| Formula | Space group | System | Functional | Calculated band gap [eV] | observed |
|---|---|---|---|---|---|
| SrAg2GaSi | I4mm | - | vdW-DF-cx | 0.0 | - |
| BiO3Sb | Pna21 | +3% axial strain in the [100] direction | PBEsol | 2.2 | - |
| Zr2NiSi2 | P4/mbm | - | mBEEF | 0.0 | - |
| Ca2CoLa4Ni3 | Cm | - | vdW-DF-cx | 0.0 | - |
| Br6TiTl2 | C2/m | keeping the Tl2ZrBr6 lattice | PBEsol | 1.3 | - |
| FeSbV | P63/mmc | - | HISS | 0.0 | - |
| rhombohedral perovskite AlLaO3 | - | biaxial ε_∥ = -3%, (0001) plane | HSE06 | 4.9 | unstrained AlLaO3 (perovskite, R-3c): band gap = 5.6 eV |
| Al3PdRh2Zr3 | P-62m | - | HSEsol | 0.0 | - |